Calculated properties

Task: estimate the HSE06 hybrid DFT result for monoclinic PtSiS3 (C2/m, no. 12).
Answer: theoretical smallest direct gap 2.84 eV

Q: What does r2SCAN meta-GGA give for rhombohedral Ga6CaAs6 (R-3m, no. 166)?
A: The theoretical smallest direct gap is 0.25 eV.

Q: What does HSE06 hybrid DFT give for monoclinic BaS7 (C2, no. 5)?
A: The theoretical smallest direct gap is 2.73 eV and the theoretical E_gap with SO coupling is 2.73 eV.

Q: What does HSE06 hybrid DFT give for K2CdPb (Cmcm)?
A: The theoretical smallest direct gap is 0.43 eV.

Q: What does HSE06 hybrid DFT give for tetragonal WPdAg2S4 (P-42m, no. 111)?
A: The theoretical smallest direct gap is 1.75 eV, the ρ is 4.99 g cm⁻³ and the formation energy with respect to competing phases is 146 meV per atom.

Q: What does HSE06+D3 give for rhombohedral RuCO3 (R-3c, no. 167)?
A: The theoretical smallest direct gap is 3.06 eV, the ρ is 5.83 g cm⁻³ and the formation energy with respect to competing phases is 72 meV per atom.

Task: estimate the HSE06 hybrid DFT result for orthorhombic V2SiSe4 (Pnma, no. 62).
Answer: theoretical smallest direct gap 2.66 eV

Task: estimate the HSE06 hybrid DFT result for orthorhombic Cd2HgTe3 (Cmc21, no. 36).
Answer: theoretical smallest direct gap 1.06 eV